1. Ag3PSe4 [Pmn2_1]: r2SCAN+rVV10 heat of formation -0.14 eV per atom
2. PrInTe2 [R-3m]: r2SCAN+rVV10 heat of formation -1.16 eV per atom
3. ErBiO3 [R3c]: r²SCAN heat of formation -2.58 eV per atom
4. Gd7Pt2Te2 [Imm2]: r2SCAN+rVV10 heat of formation -1.09 eV per atom
5. tin(IV) oxide (SnO2) [Pbcn]: r²SCAN heat of formation -1.86 eV per atom [measured: SnO2 (tetragonal, P42/mnm): formation enthalpy = -577.63 kJ/mol, or -1.9956 eV/atom (298 K)]
6. Ni17O4(AsO6)2(AsO4)4 [P2/m]: r2SCAN+U heat of formation -1.37 eV per atom
7. Ho2Sn2O7 [Fd-3m]: r²SCAN heat of formation -2.86 eV per atom
8. La11Au12ZnBi16 [P1]: HSEsol heat of formation -0.87 eV per atom
9. Ca4FeZr4Ge7O28 [P1]: r²SCAN heat of formation -2.62 eV per atom
10. SrBi2O6 [P-31m]: HSE heat of formation -1.31 eV per atom
11. HfZrTi2P2 [I4mm]: r²SCAN heat of formation -1.24 eV per atom
12. NaPt4Ga2 [P42/mnm]: r²SCAN heat of formation -0.58 eV per atom
13. Li6Er(BO3)3 [P21/c]: r²SCAN heat of formation -2.68 eV per atom
14. NaNi2Al9 [P6/mmm]: r²SCAN heat of formation -0.30 eV per atom
15. Ag2InBSe4 [I-4]: r²SCAN heat of formation -0.33 eV per atom
16. Fe5Ni4 [I4/mmm]: r²SCAN heat of formation -0.05 eV per atom
17. LaPt2Zn4 [P42/mnm]: r²SCAN heat of formation -0.74 eV per atom
18. Ca3Au4Ga7 [Immm]: r²SCAN heat of formation -0.56 eV per atom
19. MgFe2Se4 [P-1]: r²SCAN heat of formation -0.61 eV per atom
20. Ru11ReO48 [P1]: r2SCAN+rVV10 heat of formation -0.72 eV per atom
21. Pd8Pt7TiF48 [R-3]: r2SCAN0 heat of formation -1.84 eV per atom
22. Sc3MgN [Pm-3m]: r²SCAN heat of formation -0.90 eV per atom
23. Y2GaSbO7 [Imma]: r²SCAN heat of formation -2.82 eV per atom
24. calcium hexafluoroarsenate (Ca(AsF6)2) [P-4m2]: HSE06+D3 heat of formation -2.57 eV per atom
25. SrMg2Ag [Cmcm]: r²SCAN heat of formation -0.20 eV per atom
26. Sc4V23CuGe24 [C2]: r²SCAN heat of formation -0.44 eV per atom
27. Mg2ZnO3 [Cmc2_1]: r2SCAN+rVV10 heat of formation -2.49 eV per atom
28. seleninyl difluoride (SeOF2) [P2_1]: r2SCAN+rVV10 heat of formation -1.39 eV per atom
29. AuSiP [R3m]: r²SCAN heat of formation -0.24 eV per atom
30. K2HfSe3 [Cmc21]: r2SCAN+rVV10 heat of formation -1.55 eV per atom
31. Nb3SeS3 [P2_1/m]: r2SCAN+rVV10 heat of formation -1.25 eV per atom
32. tetradymite-type Bi2Te2Se [R-3m]: vdW-DF-cx heat of formation -0.29 eV per atom [measured: formation enthalpy = -112 kJ/mol]